At the DFT-HSE06 level, orthorhombic ordered In₀.₅Al₀.₅O (Ima2, No. 46) shows a theoretical band gap Eg of 1.52 eV. According to r2SCAN+rVV10 with the gap of HSE06, with independent particles, AgMgInSe3 (Cm) has a n_max at 1550 nm of 2.53. According to Boltzmann equation in r2SCAN+rVV10, monoclinic FeSbTe (P2₁/c, No. 14) has a wave-like tunneling fraction of the lattice thermal conductivity at 300 K from the Boltzmann transport equation with r2SCAN of 0.79 %, a ratio of maximum to minimum directional lattice thermal conductivity at 300 K from the Boltzmann transport equation with the r2SCAN functional of 1.23, a smallest eigenvalue of the κL tensor at 300 K (r2SCAN-BTE) of 15.10 W/(m K), a ⟨Γ/ω⟩ (phonon BTE, r2SCAN, 300 K) of 0.45 % and a Tr(κL)/3 at 300 K from DFT (r2SCAN) and the Boltzmann transport equation of 17.14 W/(m K). According to DFT-r2SCAN, the (01-18) surface of Sc2MgZn3 (P-3m1) has an E_vac − EF of 3.62 eV.